r2SCAN+rVV10 gives a-Si–Al–O–N (22.2 at.% Si, 14.8 at.% Al, 56.1 at.% O and 6.9 at.% N) (remark: a learned potential made the glass) an ε∞ of 2.56 and a static relative permittivity of 5.66.
r2SCAN+rVV10 predicts that a-GeAsS (atomic ratio Ge:As:S = 29:34:37) (remark: a learned potential made the glass) has an ε∞ of 8.50 and a static relative permittivity of 11.6.
r2SCAN+rVV10 gives a-Zr20.5Ta11O68.5 (remark: a learned potential made the glass) an ε∞ of 4.61 and a static relative permittivity of 22.4.
r2SCAN+rVV10 predicts that a-Si18.7B10.1Ge4.3Sr2.9O64 (remark: a learned potential made the glass) has an ε∞ of 2.29 and a static relative permittivity of 4.93.
r2SCAN+rVV10 gives amorphous Si55La26Zr19 oxynitride with 35% N (remark: a learned potential made the glass) an ε∞ of 3.91 and a static relative permittivity of 14.4.
r2SCAN+rVV10 gives a-GeSiTeSe (atomic ratio Ge:Si:Te:Se = 46:17:10:27) (remark: a learned potential made the glass) an ε∞ of 13.5 and a static relative permittivity of 22.0.
r2SCAN+rVV10 gives a-Hf–Al–O–N (30.3 at.% Hf, 5.3 at.% Al, 56 at.% O and 8.4 at.% N) (remark: a learned potential made the glass) an ε∞ of 4.56 and a static relative permittivity of 20.7.
r2SCAN+rVV10 predicts that a-Zn28.3Al17.4O54.3 (remark: a learned potential made the glass) has an ε∞ of 3.38 and a static relative permittivity of 11.3.
r2SCAN+rVV10 gives amorphous Si80Al20 oxynitride with 71% N (remark: a learned potential made the glass) an ε∞ of 3.69 and a static relative permittivity of 8.06.
r2SCAN+rVV10 predicts that a-Si–B–Mg–Al–O–N (19.9 at.% Si, 8.8 at.% B, 7.2 at.% Mg, 4 at.% Al, 48.1 at.% O and 12 at.% N) (remark: a learned potential made the glass) has an ε∞ of 2.63 and a static relative permittivity of 6.09.
r2SCAN+rVV10 predicts that a-SiN:H (30 at.% Si, 20 at.% N and 50 at.% H, mass density 1.970 g cm⁻³) (remark: a learned potential made the glass) has an ε∞ of 3.84 and a static relative permittivity of 5.90.
r2SCAN+rVV10 predicts that a-Zn34.5Ge5.8Si4.5O55.2 (remark: a learned potential made the glass) has an ε∞ of 3.68 and a static relative permittivity of 11.5.
r2SCAN+rVV10 predicts that a-Sn20.3Zn11.5In6.5O61.8 (remark: a learned potential made the glass) has an ε∞ of 4.29 and a static relative permittivity of 15.5.
r2SCAN+rVV10 predicts that amorphous Sb34Ge15Se51 (remark: a learned potential made the glass) has an ε∞ of 12.6 and a static relative permittivity of 28.9.
r2SCAN+rVV10 gives a-Si–Al–Zr–O–N (20.7 at.% Si, 8.1 at.% Al, 8.1 at.% Zr, 49.1 at.% O and 13.9 at.% N) (remark: a learned potential made the glass) an ε∞ of 3.30 and a static relative permittivity of 9.08.
r2SCAN+rVV10 gives a-Al15.4Si11.5Mg8.8P2.7O61.6 (remark: a learned potential made the glass) an ε∞ of 2.58 and a static relative permittivity of 7.10.
r2SCAN+rVV10 predicts that a-Hf17.1Nb14O69 (remark: a learned potential made the glass) has an ε∞ of 4.58 and a static relative permittivity of 23.7.
r2SCAN+rVV10 predicts that a-Si–Sr–B–O–N (27.1 at.% Si, 8.3 at.% Sr, 6.3 at.% B, 30.9 at.% O and 27.4 at.% N) (remark: a learned potential made the glass) has an ε∞ of 3.05 and a static relative permittivity of 7.95.
r2SCAN+rVV10 predicts that a-Hf–Lu–Al–O–N (32.8 at.% Hf, 4.7 at.% Lu, 2 at.% Al, 30.3 at.% O and 30.3 at.% N) (remark: a learned potential made the glass) has an ε∞ of 5.77 and a static relative permittivity of 25.7.
r2SCAN+rVV10 gives a-Sn19.1Zn10.9Zr4.1In3.4O62.5 (remark: a learned potential made the glass) an ε∞ of 4.31 and a static relative permittivity of 17.2.
r2SCAN+rVV10 predicts that a-GeAsTeS (atomic ratio Ge:As:Te:S = 30:7:28:35) (remark: a learned potential made the glass) has an ε∞ of 8.57 and a static relative permittivity of 13.1.
r2SCAN+rVV10 gives amorphous In64Zn21Ga9Sn6 oxide (remark: a learned potential made the glass) an ε∞ of 4.39 and a static relative permittivity of 15.8.
r2SCAN+rVV10 predicts that a-Hf17.8Al9.1Ti8O65.2 (remark: a learned potential made the glass) has an ε∞ of 4.22 and a static relative permittivity of 17.6.
r2SCAN+rVV10 predicts that amorphous Al48Zr31La21 oxide (remark: a learned potential made the glass) has an ε∞ of 3.73 and a static relative permittivity of 16.8.